Task: estimate the HSE06 result for a (010)-oriented ZrTi₄Ir surface in C2/m, #12 (9.0-Å-thick slab).
Answer: vacuum work function 4.16 eV

Task: estimate the r2SCAN result for v_Nb[0] (site 2 of 5) in Nb₁₂Al₃Sn in Pmmm, #47 (32-atom host supercell).
Answer: maximum atomic displacement in the host lattice 0.126 Å